optB88-vdW//rev-vdW-DF2 run on surface reaction CH3OH* → CH2OH* + H* on the (211) face of rhodium at an initial methylcyclopentadienyl (MeCp) coverage of 1.7 nm⁻², surface cell area 1.78 nm² (remark: the same calculation in rev-vdW-DF2 missed its lab check on clean surfaces' barriers; the layer has a lower arrangement that the search missed) finished: activation energy from the adsorbed reactant = 0.67 eV, reverse activation barrier from the separately adsorbed products = 0.93 eV
r²SCAN+rVV10//rev-vdW-DF2 run on CH3OH(ads) → CH3(ads) + OH(ads) on ethylbenzene-precovered Mo(321) (1.2 PhEt per nm²), 1.67 nm² cell, PhEt: ethylbenzene (remark: the same calculation in rev-vdW-DF2 missed its lab check on clean surfaces' barriers) finished: activation energy from the adsorbed reactant = 0.80 eV, reverse activation barrier from the separately adsorbed products = 3.46 eV
RPBE//rev-vdW-DF2 run on the reaction Ru(cymene)(chd)* → Ru(cymene)* + chd* on Ru(10-15) precovered with 5.9 CO per nm², 1.69 nm² cell, chd: 1,3-cyclohexadiene, cymene: p-cymene (remark: an adsorbate's ring lies on the surface, and has nearly left its metal; the reactant is unbound in this method, so this means little) finished: activation energy from the adsorbed reactant = 0.36 eV
optB88-vdW//rev-vdW-DF2 run on splitting of surface-bound SiH3N(CH3)2 into surface-bound SiH2N(CH3)2 and H on the Ni/Si-terminated (111) face of NiSi already carrying 8.6 CO adsorbates per square nanometer, surface cell area 1.16 nm² (remark: the same calculation in rev-vdW-DF2 missed its lab check on clean surfaces' barriers; the surface itself rearranges; the barrier may be too high, as the path starts above the reactants' lowest state; the layer rearranges into a higher form than its reference, and a lower one may exist) finished: activation energy from the adsorbed reactant = 1.01 eV